DFT results

Within N12, Bi_Sc in rhombohedral Sc2SbSe in R-3m (1 out of 14) is found to have a density of states within about 0.4 eV of the Fermi level of 0.525 states/eV per atom. Sc3Ir2Cu in P4/mmm was studied in r2SCAN+D3(BJ)+SOC, where its computed band gap equals 0.0 eV.